zinc silicon diarsenide [R3m] (at 3 GPa) was studied in r2SCAN, where its relative volume variation equals -3.832 %.
Within HSE06, ordered In₀.₂Ga₀.₈P₀.₄As₀.₆ [R3m] (at 3 GPa) is found to have a relative volume variation of -3.671 %.
magnesium telluride [P4₂/mnm] (at 2 GPa) was studied in PBEsol, where its relative volume variation equals -5.924 %.
Within r2SCAN, ordered In₀.₂Al₀.₈N [R3̄m] (at 12 GPa) is found to have a relative volume variation of -4.233 %.